Compound & Symmetry & Theory & Result \\
\hline
La$_3$BiAs & Pnma, #62 & r2SCAN+rVV10 & electric field gradient V$_{zz}$ at Bi -14.0 ×10²¹ V/m²; EFG asymmetry parameter η at the Bi site 0.42; Bi quadrupolar coupling magnitude 143 MHz; highest Bi NQR frequency 23.5 MHz; electric field gradient V$_{zz}$ at As 4.71 ×10²¹ V/m²; EFG asymmetry parameter η at the As site 0.34 \\
CoIrTe6 & R-3 & r²SCAN & electric field gradient V$_{zz}$ at Co -1.11 ×10²¹ V/m²; EFG asymmetry parameter η at the Co site 0.00; Co quadrupolar coupling magnitude 11.3 MHz; highest Co NQR frequency 2.42 MHz; electric field gradient V$_{zz}$ at Te -19.7 ×10²¹ V/m²; EFG asymmetry parameter η at the Te site 0.94 \\
ScCrRh$_2$ & P4/mmm, #123 & r²SCAN & electric field gradient V$_{zz}$ at Sc 0.04 ×10²¹ V/m²; electric field gradient V$_{zz}$ at Cr -0.31 ×10²¹ V/m²; EFG asymmetry parameter η at the Cr site 0.00; Cr quadrupolar coupling magnitude 1.14 MHz; highest Cr NQR frequency 0.568 MHz; electric field gradient V$_{zz}$ at Rh -6.07 ×10²¹ V/m² \\
Ge2WF8 & P-1 & r2SCAN+U+rVV10 & electric field gradient V$_{zz}$ at Ge -16.9 ×10²¹ V/m²; EFG asymmetry parameter η at the Ge site 0.40; Ge quadrupolar coupling magnitude 80.1 MHz; highest Ge NQR frequency 13.2 MHz; electric field gradient V$_{zz}$ at W 19.3 ×10²¹ V/m²; EFG asymmetry parameter η at the W site 0.69 \\
Ca$_3$Ga$_3$Si & C2/m, #12 & r²SCAN & electric field gradient V$_{zz}$ at Si 1.25 ×10²¹ V/m²; EFG asymmetry parameter η at the Si site 0.75 \\
Zr$_2$Co$_2$Au & P4/mbm, #127 & r²SCAN & electric field gradient V$_{zz}$ at Zr 5.30 ×10²¹ V/m²; EFG asymmetry parameter η at the Zr site 0.38; Zr quadrupolar coupling magnitude 22.6 MHz; highest Zr NQR frequency 6.59 MHz; electric field gradient V$_{zz}$ at Co 3.83 ×10²¹ V/m²; EFG asymmetry parameter η at the Co site 0.81 \\
RbGd(SO4)2·H2O & P21/c & r²SCAN & electric field gradient V$_{zz}$ at Rb 2.31 ×10²¹ V/m²; EFG asymmetry parameter η at the Rb site 0.50; Rb quadrupolar coupling magnitude 7.46 MHz; highest Rb NQR frequency 3.88 MHz; electric field gradient V$_{zz}$ at Gd -4.05 ×10²¹ V/m²; EFG asymmetry parameter η at the Gd site 0.87 \\
NiRuS4 & P21/c & r²SCAN & electric field gradient V$_{zz}$ at Ni -2.09 ×10²¹ V/m²; EFG asymmetry parameter η at the Ni site 0.25; Ni quadrupolar coupling magnitude 8.18 MHz; highest Ni NQR frequency 4.13 MHz; electric field gradient V$_{zz}$ at Ru -3.84 ×10²¹ V/m²; EFG asymmetry parameter η at the Ru site 0.18 \\
BaAu2Zn3 & P6/mmm & r²SCAN & electric field gradient V$_{zz}$ at Ba 16.8 ×10²¹ V/m²; EFG asymmetry parameter η at the Ba site 0.00; Ba quadrupolar coupling magnitude 95.7 MHz; highest Ba NQR frequency 47.9 MHz; electric field gradient V$_{zz}$ at Zn 5.63 ×10²¹ V/m²; EFG asymmetry parameter η at the Zn site 0.58 \\
C13H15BrNO5Re & P-1 & r2SCAN+rVV10 & electric field gradient V$_{zz}$ at N -5.14 ×10²¹ V/m²; EFG asymmetry parameter η at the N site 0.03; N quadrupolar coupling magnitude 2.54 MHz; highest N NQR frequency 1.92 MHz; electric field gradient V$_{zz}$ at Re -17.2 ×10²¹ V/m²; EFG asymmetry parameter η at the Re site 0.11 \\
In$_5$Sn$_2$ & C2/m, #12 & r²SCAN & electric field gradient V$_{zz}$ at Sn 8.19 ×10²¹ V/m²; EFG asymmetry parameter η at the Sn site 0.09 \\
LaYMo$_2$Si$_2$C & Cm, #8 & r²SCAN & electric field gradient V$_{zz}$ at C -2.96 ×10²¹ V/m²; EFG asymmetry parameter η at the C site 0.57 \\